{"compound": "bare NiSi (010) substrate (Pnma axes, b < a, c)", "system": "F atom (bonded to S; one of 3 alike) of intact adsorbed SF4, adsorption density 0.89 nm⁻²", "method": "r²SCAN+rVV10", "remark": "the thin slab distorts; the surface is metastable, as it has a lower form; at best metastable, as a reacted form is lower", "length of the F–S bond [angstrom]": 1.63, "perpendicular height above the outermost heavy atom of the adsorbate-free substrate [angstrom]": 3.0}